First-principles data

According to r2SCAN+rVV10, Ir3Si4(100) on top of CaZrO3(010) (remark: this method failed a lab check: work of separation) has an ideal work of separation of 1.85 J/m^2.
According to r2SCAN+rVV10, Fm-3m Au(110) on R-3m KLuS2(10-14), fit 2 (remark: this method failed a lab check: work of separation) has an ideal work of separation of 1.04 J/m^2.
At the r2SCAN+rVV10 level, WN(0001) on top of AlGa3N4(010) [wurtzite (11-20)] (remark: this method failed a lab check: work of separation) shows an ideal work of separation of 4.35 J/m^2.
According to r2SCAN+rVV10, CsF(100) on top of cubic CsPbBr3(100) has an ideal work of separation of 0.382 J/m^2, a d_min (film–substrate) of 2.54 Å and a potential step due to the interface dipole of -2.30 eV.
According to r2SCAN+rVV10, cubic BN(110) on top of BaF2(110) has an ideal work of separation of 0.751 J/m^2, a d_min (film–substrate) of 1.50 Å and a potential step due to the interface dipole of 3.18 eV.
According to r2SCAN+rVV10, BAs(110) on top of BaSnO3(110) has an ideal work of separation of 2.22 J/m^2, a d_min (film–substrate) of 1.40 Å and a potential step due to the interface dipole of 0.400 eV.
At the r2SCAN+rVV10 level, P42/mnm Ti2N(110) on Pm-3m LaPb3(111) shows an ideal work of separation of 2.42 J/m^2, a d_min (film–substrate) of 2.89 Å and a contact potential difference (CPD) of -0.264 eV.
According to r2SCAN+rVV10, Pb(100) on top of CuSe2(010) has an ideal work of separation of 0.766 J/m^2, a d_min (film–substrate) of 2.91 Å and a contact potential difference (CPD) of -1.37 eV.
According to r2SCAN+rVV10, P42/mnm GeO2(100) on P-3m1 TiS2(0001) has an ideal work of separation of 0.295 J/m^2, a d_min (film–substrate) of 3.09 Å and a potential step due to the interface dipole of 0.242 eV.
At the r2SCAN+rVV10 level, DyH2(111) on top of Mo2GaC(10-10), coincidence cell 3 shows an ideal work of separation of 1.60 J/m^2, a d_min (film–substrate) of 1.82 Å and a contact potential difference (CPD) of -1.27 eV.
At the r2SCAN+rVV10 level, P63/mmc MoSe2(0001) on F-43m GaAs(100), fit 2 shows an ideal work of separation of 0.319 J/m^2, a d_min (film–substrate) of 2.93 Å and a potential step due to the interface dipole of -0.251 eV.
At the r2SCAN+rVV10 level, TiB2(0001) on top of Cu(100), coincidence cell 4 shows an ideal work of separation of 4.45 J/m^2, a d_min (film–substrate) of 2.52 Å and a contact potential difference (CPD) of 0.328 eV.
According to r2SCAN+rVV10, hexagonal CdSe(10-10) on top of KErTe2(11-20), coincidence cell 2 has an ideal work of separation of 0.528 J/m^2, a d_min (film–substrate) of 2.76 Å and a potential step due to the interface dipole of 0.448 eV.
According to r2SCAN+rVV10, P21/c Pb2O3(100) on Fm-3m Na2S(110) has an ideal work of separation of 0.596 J/m^2, a d_min (film–substrate) of 2.21 Å and a potential step due to the interface dipole of -0.104 eV.
At the r2SCAN+rVV10 level, P63/mmc ZrNi3(0001) on P63/mmc WSe2(0001) (remark: this method failed a lab check: work of separation) shows an ideal work of separation of 1.02 J/m^2.
At the r2SCAN+rVV10 level, FeCo(110) on top of NaHF2(01-12) (remark: this method failed a lab check: work of separation) shows an ideal work of separation of 0.297 J/m^2.
According to r2SCAN+rVV10, Pt(100) on top of Ni3Sn4(100), coincidence cell 3 has an ideal work of separation of 3.90 J/m^2, a d_min (film–substrate) of 2.47 Å and a contact potential difference (CPD) of 1.41 eV.
According to r2SCAN+rVV10, Fm-3m Pt(111) on Fddd TiSi2(010), fit 2 has an ideal work of separation of 5.01 J/m^2, a d_min (film–substrate) of 2.30 Å and a contact potential difference (CPD) of 1.24 eV.
At the r2SCAN+rVV10 level, I41/amd Sn(101) on Fm-3m Ag(100), fit 4 shows an ideal work of separation of 1.49 J/m^2, a d_min (film–substrate) of 2.69 Å and a contact potential difference (CPD) of 0.136 eV.
According to r2SCAN+rVV10, MgGeP2(001) on top of BiSe2(100) has an ideal work of separation of 1.23 J/m^2, a d_min (film–substrate) of 2.21 Å and a potential step due to the interface dipole of -0.475 eV.
At the r2SCAN+rVV10 level, Ni3P(110) on top of TiO2(100) (P42/mnm) (remark: this method failed a lab check: work of separation) shows an ideal work of separation of 0.746 J/m^2.
According to r2SCAN+rVV10, Im-3m Mo(110) on C2/m Lu2Si2O7(010), fit 2 (remark: this method failed a lab check: work of separation) has an ideal work of separation of 1.33 J/m^2.
At the r2SCAN+rVV10 level, Fd-3m Si(110) on Fd-3m Ge(110), fit 3 shows an ideal work of separation of 3.00 J/m^2, a d_min (film–substrate) of 2.41 Å and a potential step due to the interface dipole of 0.0995 eV.
At the r2SCAN+rVV10 level, BiCuS2(001) on top of Sn2S3(001) shows an ideal work of separation of 0.281 J/m^2, a d_min (film–substrate) of 2.34 Å and a potential step due to the interface dipole of 0.231 eV.